A neutral Te atom on Ge's site in clean strained Ge(001)-(2×1), ε∥ = −3.0% (periodic surface cell, 1.20 nm²) was studied in r2SCAN+rVV10 (remark: includes a rearrangement of the surface), where its average bond length between Te in the outermost atomic layer and its host neighbors equals 2.71 Å and its ⟨d(Te–host)⟩, layer 4, under a dimer row equals 2.63 Å.